First-principles data

1. TiBa4As4 in P-43n: r2SCAN+rVV10 shear modulus G 19.1 GPa, Young's modulus E 49.7 GPa, negative ratio of transverse to axial strain 0.30, calculated density 4.89 g/cm³, inverse volume compressibility 41.9 GPa, elastic anisotropy (universal index) 0.33
2. In4ZnSr5 in P4/mmm: r2SCAN shear modulus G 19.1 GPa, Young's modulus E 47.4 GPa, negative ratio of transverse to axial strain 0.24, calculated density 4.90 g/cm³, inverse volume compressibility 30.3 GPa, elastic anisotropy (universal index) 1.7
3. Co12Pr2P7 in P-6: r2SCAN shear modulus G 103 GPa, Young's modulus E 261 GPa, negative ratio of transverse to axial strain 0.27, calculated density 7.72 g/cm³, inverse volume compressibility 186 GPa, elastic anisotropy (universal index) 0.02
4. PbPtCa in Pnma: r2SCAN shear modulus G 20.7 GPa, Young's modulus E 56.8 GPa, negative ratio of transverse to axial strain 0.37, calculated density 10.4 g/cm³, inverse volume compressibility 70.0 GPa, elastic anisotropy (universal index) 0.62